Computed values

Co$_2$Se$_2$BrCl (Pmm2) / r²SCAN+rVV10 / volume 19.9 Å³/atom
Rb$_2$NaLiTe$_2$ (Pccm) / r²SCAN+rVV10 / volume 34.2 Å³/atom
NbReO$_6$ (P4mm) / HSE06 / theoretical least direct gap 1.51 eV
Rb2Cr3S4 (Cm) / r²SCAN+rVV10 / volume 24.5 Å³/atom
LuSn2NbO6 (R3m) / r²SCAN / net moment 0.00 μB/atom
Sn4Ge2SbAs3 (P3m1) / r²SCAN / density 5.44 g/cm³ / energy above competing phases 38 meV/atom / cohesive energy 3.20 eV/atom / states at Fermi level 0.022 per eV per atom
BaBeSn$_2$S$_6$ (P1) / r²SCAN / density 3.87 g/cm³ / energy above competing phases 44 meV/atom / cohesive energy 4.02 eV/atom
Na$_3$Bi$_3$O$_8$ (Pm) / r²SCAN / net moment 0.00 μB/atom